DFT results

Compound; Space group; Theory; Remark; Result
SnSi8C; R3m; SCAN; doubtful: it includes the strain energy of another functional's geometry; heat of formation 0.30 eV/atom
In3Al2N4As; Imm2; GGA-PBEsol; -; mean density of states in a window of roughly ±0.2 eV centred on E_F 0.082 states/eV per atom